Compound  Symmetry  Theory  Remark  Result
Li<sub>2</sub>MgBr<sub>4</sub>  Cmmm  PBEsol  -  total (electronic + ionic) dielectric constant 9.4
Y<sub>3</sub>Sc<sub>2</sub>Al<sub>2</sub>N<sub>7</sub>  I4/mmm  PBEsol  doubtful: the gap is so narrow that the bands may be crossed or inverted  calculated band gap 0.05 eV